crystal, symmetry, case, method, remark, result
quartz (SiO2), "P3_221, #154", "pair made of a native O interstitial and a Ge substitutional on Si, charge +1, spin 1/2, about C1 symmetry", PBEsol on HSE06 geometries, -, combined contribution of all germanium atoms to the net spin magnetisation 0.00 electrons; combined contribution of all oxygen atoms to the net spin magnetisation 1.00 electrons; combined contribution of all silicon atoms to the net spin magnetisation 0.00 electrons
amorphous InGaZnO4 (cooled at 3 K/ps), -, "In atom (bonded to 5 O at 2.07 to 2.21 Å), defect-free, quenched sample 7", LAK on r2SCAN geometries, "such values missed their lab check, which had only other elements; a learned potential made the glass", quadrupole coupling constant C_Q of ¹¹⁵In 148 MHz